Computed values

## MgZn2O3 (Cm), neutral Zn vacancy (site 2 of 4), 36-atom cell, from the pure elements
GGA-PBE results
E_form: 5.53 eV

## ZnCdHg₁₀Te₁₂ (zinc cadmium mercury telluride) (P1)
PET-OMAD-S (machine-learned potential) results
E_form: -0.13 eV per atom

## BaSrTi2O6 (R3m), neutral Ti vacancy (site 1 of 2), 30-atom cell
GGA-PBEsol results
calculated largest gap near EF: 1.436 eV
calculated energy gap between occupied and unoccupied states: 0.000 eV
experimental value: Ba0.5Sr0.5TiO3 (alloy, Pm-3m): optical gap = 3.2 eV (film, spin-coated at 8000 rpm on Si(100), annealed 850 C, reflectance Tauc plot)

## akimotoite (magnesium metasilicate), (112̄0) surface plane, 9.4 Å film
optB88-vdW results
electron affinity χ: 3.40 eV

## gallium(III) nitride (Cmc2₁), O_N, under +1.5% of biaxial strain in the (11-20) plane, 1 in 16
GGA-PBE results
calculated largest gap near EF: 1.322 eV
calculated energy gap between occupied and unoccupied states: 0.000 eV
experimental value: undoped GaN (wurtzite, P63mc): band gap = 3.39 eV (298 K)

## α-potassium hydrogen difluoride (I4/mcm)
GGA-PBEsol results
calculated largest gap near EF: 7.090 eV
calculated energy gap between occupied and unoccupied states: 7.090 eV

## Al₂PAs (Cm), Sn_As (site 3 of 3), 8.33% Sn
LDA results
remark: doubtful
calculated largest gap near EF: 0.584 eV

## Sc₂InAlN₄ (scandium indium aluminum nitride) (C2/m), Ga_Al, 1 in 4
GGA-PBEsol results
remark: doubtful: it includes the strain energy of another functional's geometry
substitutional energy: 1.96 eV

## HfSnS₄ (hafnium tin sulfide) (P3m1), Cl_S (site 3 of 4), 1 in 16
HSEsol results
remark: doubtful
total spin magnetic moment of the cell: 0.500 Bohr magnetons
maximum local spin moment: 0.064 Bohr magnetons

## HfZrSe₄ (hafnium zirconium selenide) (P3̄m1), Mo_Hf, under +1.5% of biaxial strain in the (0001) plane, 1 in 4
GGA-PBE results
calculated energy gap between occupied and unoccupied states: 0.000 eV

## BYNO (Fm3̄m), (110) surface plane, 11.9 Å film
MACE-MPA-0 (machine-learned potential) results
γ_surf: 1.21 J m-2

## ZrTiN2Cl2 (P2/m)
r²SCAN results
electron effective mass: 1.23 m0

## InGa3N4 (P3m1), Pb substituting for Ga (site 3 of 3), 1 in 12
GGA-PBE results
calculated energy gap between occupied and unoccupied states: 0.000 eV

## PbSnTe₃ (lead tin telluride) (R3m)
GGA-PBE results
E_form: -0.19 eV per atom

## cesium aluminate (Fd3̄m), neutral V_O, 32-atom cell, from the pure elements
LDA results
remark: doubtful: it includes the strain energy of another functional's geometry
E_form: 6.76 eV

## Sn2SiGeO8 (Immm)
GGA-PBE results
E_form: -1.77 eV per atom

## Y₂CeH₉ (yttrium cerium hydride) (P3̄m1), neutral V_H (next to 1 Ce, 10 H and 3 Y), 36-atom cell, from the pure elements
GGA-PBEsol results
E_form: 0.32 eV

## WMoO6 (P4cc), Ta substituting for W, 1 in 4
HSE03 results
calculated largest gap near EF: 0.614 eV
calculated energy gap between occupied and unoccupied states: 0.000 eV

## Cs₂LiGaH₄F₂ (C2/m)
r²SCAN results
E_form: -1.22 eV per atom

## In₅P₄As (I4̄m2), (100) surface plane, 4.2 Å film
GGA-PBE results
valence band maximum below the vacuum level: 5.26 eV

## tin(II) telluride (R3̄m), ultrathin sheet, 2 layers
r²SCAN results
valence band maximum below the vacuum level: 4.31 eV

## Ta6HgSn (Pm-3)
SevenNet-l3i5 (machine-learned potential) results
GH: 35.46 GPa
polycrystalline Young's modulus (Hill): 100.0 GPa
elastic stiffness coefficient c11: 290.2 GPa
elastic stiffness coefficient c12: 133.2 GPa
elastic stiffness coefficient c44: 19.46 GPa
highest Γ-point phonon frequency of the simulation cell: 176.0 cm-1

## 2H-tin(IV) sulfide, ultrathin sheet, 1 layer
PBE+D3(BJ) results
mean nearest-neighbor separation: 2.585 Å
vertical height h between the lowest and highest atoms: 2.973 Å
lattice constant a: 3.663 Å

## antimony triselenide (Pnma), ultrathin sheet, 1 layer
HSE06@PBE results
electron affinity χ: 4.11 eV
experimental value: Sb2Se3 (Pnma): electron affinity = 4.15 eV